Simulation summary

## CH(SiH2)CHCHCHCH ring adsorbed on the Si-terminated (011) face of RhSi in the MnP structure (cell setting b < a < c)
rev-vdW-DF2 results
shortest Si-Rh distance (adsorbate Si, surface Rh): 2.37 Å
shortest C-Si distance (adsorbate C, surface Si): 1.93 Å
shortest C-Rh distance (adsorbate C, surface Rh): 2.46 Å
maximum Si-H bond length within the adsorbate: 1.58 Å
Si–C bond length in the adsorbate: 1.92 Å
longest C-C bond length in the adsorbate: 1.57 Å